Calculated properties

Within r2SCAN ΔSCF on r2SCAN+rVV10 geometries, a C atom (in C7H5CoO2; bonded to O and Co) of reacted CoCp(CO)2 (inserted into a surface Si-Si bond) on Si(100)-(2×1) with the dangling bond of every dimer atom saturated by one F (coverage 0.85 per nm²) (remark: its lab check passed, but had no case like this; other products may be lower; less sure, as electrons probably drifted into a level that the hole pulls down) is found to have a core-level C 1s binding energy (from the vacuum level of the adsorbate-free surface, calibrated to one measured line) of 292.31 eV.
A C atom (bonded to 3 H and Si; one of 2 alike) of intact adsorbed SiMe2Cl2 on pristine RuAl(110) (coverage 1.00 per nm²) was studied in RPBE ΔSCF on r2SCAN+rVV10 geometries (remark: its lab check passed, but had no case like this; at best metastable, as a reacted form is lower; the hole is probably overscreened in this small cell), where its core-level C 1s binding energy (from the Fermi level, calibrated to one measured line) equals 285.02 eV.
Within PBEsol ΔSCF on r2SCAN+rVV10 geometries, a C atom (bonded to 2 F, and to O and Ga of the surface) of intact adsorbed CF2 on amorphous InGaZnO<sub>4</sub> surface with OH at an areal density of 6.9 nm⁻² (coverage 0.86 per nm²) (remark: its lab check passed, but had no case like this; one small patch, and a learned potential made the glass; the surface is metastable, as it has a lower form; a bond of the surface opens) is found to have a core-level C 1s binding energy (from the vacuum level of the adsorbate-free surface, calibrated to one measured line) of 294.18 eV.
Within HSE06 ΔSCF on r2SCAN+rVV10 geometries, a C atom (in C5H9N2, which has no bond to the surface; bonded to 3 H and N; one of 2 alike) of reacted 1,3-dimethylimidazol-2-ylidene (turned into C5H9N2 (with H from the slab, with no bond to the surface)) on amorphous SiO<sub>2</sub> surface with OH at an areal density of 4.1 nm⁻² (coverage 0.69 per nm²) (remark: its lab check passed, but had no case like this; one small patch, and a learned potential made the glass; the surface is metastable, as it has a lower form; other products may be lower) is found to have a core-level C 1s binding energy (from the vacuum level of the adsorbate-free surface, calibrated to one measured line) of 292.25 eV.
Within PBEsol ΔSCF on r2SCAN+rVV10 geometries, a C atom (bonded to 2 H and 2 C) of intact adsorbed Si(nPr)Cl3 on hydroxylated monoclinic HfO<sub>2</sub>(-111) surface (2.3 terminal OH/nm², 2.3 bridging OH/nm²) (coverage 0.76 per nm²) (remark: its lab check passed, but had no case like this; at best metastable, as a reacted form is lower) is found to have a core-level C 1s binding energy (from the vacuum level of the adsorbate-free surface, calibrated to one measured line) of 290.04 eV.
A C atom (in C12H30HfN3; bonded to 2 H, N and C; one of 6 alike) of the adsorbed product of the step N-H* + Hf(NEt2)4 → N-Hf(NEt2)3* + HNEt2 on β-Si<sub>3</sub>N<sub>4</sub>(0001) slab terminated by 6.0 NH<sub>2</sub> and 6.0 NH per square nanometer of surface (coverage 0.67 per nm²) was studied in r2SCAN ΔSCF on r2SCAN+rVV10 geometries (remark: its lab check passed, but had no case like this; the product may have lower forms), where its core-level C 1s binding energy (from the vacuum level of the adsorbate-free surface, calibrated to one measured line) equals 289.40 eV.
Within r2SCAN ΔSCF on r2SCAN+rVV10 geometries, a C atom (bonded to H and 2 C, and to Ti of the surface) of intact adsorbed CoCp(CO)2 on pristine TiN(100) (coverage 0.86 per nm²) (remark: its lab check passed, but had no case like this; partly dissociated, with a bond stretched by over 18%) is found to have a core-level C 1s binding energy (from the Fermi level, calibrated to one measured line) of 283.88 eV.
A C atom (bonded to 3 H and Al, and to Al of the surface) of intact adsorbed AlMe3 on bare NiAl(110) (coverage 1.08 per nm²) was studied in PBEsol ΔSCF on r2SCAN+rVV10 geometries (remark: its lab check passed, but had no case like this), where its core-level C 1s binding energy (from the Fermi level, calibrated to one measured line) equals 283.49 eV.
Within PBEsol ΔSCF on r2SCAN+rVV10 geometries, a C atom (bonded to 3 H and N; one of 8 alike) of intact adsorbed Ti(NMe2)4 on pristine MgO(100) (coverage 0.71 per nm²) (remark: its lab check passed, but had no case like this) is found to have a core-level C 1s binding energy (from the vacuum level of the adsorbate-free surface, calibrated to one measured line) of 290.10 eV.
Within r2SCAN ΔSCF on r2SCAN+rVV10 geometries, a C atom (bonded to H and 2 C; C-C 1.35 to 1.46 Å; the lower in binding energy of 2 such) of gaseous 1-isopropylcyclopentadiene (iPrCpH) (isolated molecule) is found to have a core-level C 1s binding energy (from the vacuum level, calibrated to one measured line) of 289.78 eV, a core-level C 1s binding-energy shift (relative to C bonded to 4 H in gaseous CH4) of -1.06 eV, an initial-state part of the C 1s shift (relative to C bonded to 4 H in gaseous CH4) of 0.30 eV and a final-state (screening) part of the C 1s shift (relative to C bonded to 4 H in gaseous CH4) of -1.36 eV.
A C atom (in C2H6AlO; bonded to 2 H, C and Al) of the adsorbed product of the step O-AlEt2* + H2O → O-AlEt(OH)* + C2H6 (earlier: AlEt3 monomer binds at O-H and loses Et as C2H6) on hydroxylated alpha-phase Al<sub>2</sub>O<sub>3</sub> (0001) with 15.3 × 10¹⁴ bridging OH groups per cm² (coverage 0.73 per nm²) was studied in PBEsol ΔSCF on r2SCAN+rVV10 geometries (remark: its lab check passed, but had no case like this; the product may have lower forms), where its core-level C 1s binding energy (from the vacuum level of the adsorbate-free surface, calibrated to one measured line) equals 287.99 eV.
A C atom (in C8H13Pt; bonded to 3 H and Pt) of the adsorbed product of the step Pt(MeCp)Me3 → Pt(MeCp)Me2* + Me* on bare Mo(110) (coverage 0.89 per nm²) was studied in RPBE ΔSCF on r2SCAN+rVV10 geometries (remark: its lab check passed, but had no case like this; the product may have lower forms; a charge-transfer final state, so the main line may lie higher), where its core-level C 1s binding energy (from the Fermi level, calibrated to one measured line) equals 283.51 eV.
A C atom (bonded to O and 2 C, and to O of the surface) of intact adsorbed acetylacetone (enol) on (2×2) phase of fcc-site O on Ir(111) at 1/4 ML coverage (coverage 0.98 per nm²) was studied in PBEsol ΔSCF on r2SCAN+rVV10 geometries (remark: its lab check passed, but had no case like this; a bond of the surface opens), where its core-level C 1s binding energy (from the Fermi level, calibrated to one measured line) equals 286.73 eV.
A C atom (in C8H23HfN4; bonded to 2 H and N, and to 3 W of the surface) of reacted Hf(NMe2)4 (split into C8H23HfN4 (on W) and H (on W)) on bare W(110) (coverage 0.88 per nm²) was studied in RPBE ΔSCF on r2SCAN+rVV10 geometries (remark: its lab check passed, but had no case like this; other products may be lower), where its core-level C 1s binding energy (from the Fermi level, calibrated to one measured line) equals 285.47 eV.
A C atom (in C9H24HfN3; bonded to 3 H and C; one of 3 alike) of the adsorbed product of the step O-H* + Hf(NEtMe)4 → O-Hf(NEtMe)3* + HNEtMe on OH-terminated bixbyite In<sub>2</sub>O<sub>3</sub>(111) with a bridging OH density of 3.4 nm⁻² (coverage 0.56 per nm²) was studied in PBEsol ΔSCF on r2SCAN+rVV10 geometries (remark: its lab check passed, but had no case like this; the product may have lower forms), where its core-level C 1s binding energy (from the vacuum level of the adsorbate-free surface, calibrated to one measured line) equals 288.78 eV.
A C atom (in C2H6In; bonded to 3 H and In; one of 2 alike) of the adsorbed product of the step InMe3 → InMe2* + Me* on bare (0001)-oriented ruthenium surface (coverage 0.99 per nm²) was studied in RPBE ΔSCF on r2SCAN+rVV10 geometries (remark: its lab check passed, but had no case like this; the product may have lower forms), where its core-level C 1s binding energy (from the Fermi level, calibrated to one measured line) equals 282.90 eV.
A C atom (in C6H18HfN3; bonded to 3 H and N; C-N 1.48 Å; one of 5 alike) of the adsorbed product of the step Hf(NMe2)4 → Hf(NMe2)3* + NMe2* on pristine AlN(10-10) (coverage 1.08 per nm²) was studied in HSE06 ΔSCF on r2SCAN+rVV10 geometries (remark: its lab check passed, but had no case like this; the product may have lower forms), where its core-level C 1s binding energy (from the vacuum level of the adsorbate-free surface, calibrated to one measured line) equals 290.85 eV.
A C atom (bonded to H and 2 C, and to Rh of the surface; one of 4 alike) of intact adsorbed benzotriazole on bare (111)-oriented rhodium surface (coverage 1.01 per nm²) was studied in r2SCAN ΔSCF on r2SCAN+rVV10 geometries (remark: its lab check passed, but had no case like this), where its core-level C 1s binding energy (from the Fermi level, calibrated to one measured line) equals 284.34 eV.